First-principles data

- K2Cu5Te5 [No. 63], structure optimized with r2SCAN, axes chosen so that c > b > a: PBEsol (remark: without dispersion, so weakly bound layers or chains may lie too far apart) mean Fermi velocity v_F 5.21 ×10⁵ m/s
- Hf5Ir3 [No. 193], structure optimized with r2SCAN: LAK mean Fermi velocity v_F 2.24 ×10⁵ m/s
- full-Heusler Ni2TiSn, structure optimized with r2SCAN: PBEsol (remark: the lattice has imaginary phonons at 295 K in one or more functionals) mean Fermi velocity v_F 3.45 ×10⁵ m/s
- B33 ZrPd, r2SCAN cell and atomic positions, with b > c > a: PBEsol (remark: the lattice has imaginary phonons at 295 K in one or more functionals) mean Fermi velocity v_F 4.02 ×10⁵ m/s
- CaNi4B [No. 191], structure optimized with r2SCAN: LAK mean Fermi velocity v_F 3.16 ×10⁵ m/s
- LuNiGe3 [No. 65], r2SCAN-optimized geometry with lattice parameters c < a < b: PBEsol mean Fermi velocity v_F 7.25 ×10⁵ m/s
- MgAl2Si2 [No. 164], structure optimized with r2SCAN: LAK mean Fermi velocity v_F 4.23 ×10⁵ m/s
- C49-TiSi2, r2SCAN cell and atomic positions, with b > c > a: LAK mean Fermi velocity v_F 5.25 ×10⁵ m/s
- La5Cu4P4O4Cl2 [No. 139], structure optimized with r2SCAN: r²SCAN mean Fermi velocity v_F 4.69 ×10⁵ m/s
- YBi2Cu2O4Se2 [No. 139], structure optimized with r2SCAN: HSE06 mean Fermi velocity v_F 4.62 ×10⁵ m/s
- SrNbO3 [No. 62], r2SCAN cell and atomic positions, with b > c > a: HSE06 mean Fermi velocity v_F 7.64 ×10⁵ m/s
- L21 ScAg2In, structure optimized with r2SCAN: LAK mean Fermi velocity v_F 6.66 ×10⁵ m/s
- A15 Nb3Pt [Pm-3n], r2SCAN structure: HSE06 (remark: the lattice has imaginary phonons at 295 K in one or more functionals) mean Fermi velocity v_F 2.99 ×10⁵ m/s
- AuBe5-type ZrCu5, structure optimized with r2SCAN: r2SCAN + SOC mean Fermi velocity v_F 3.93 ×10⁵ m/s
- Ni3Ti-type HfPd3, structure optimized with r2SCAN: HSE06 mean Fermi velocity v_F 7.31 ×10⁵ m/s
- LaRuSi2 [No. 11], r²SCAN meta-GGA geometry, axes labelled c, a, b from longest to shortest: r2SCAN + SOC mean Fermi velocity v_F 4.95 ×10⁵ m/s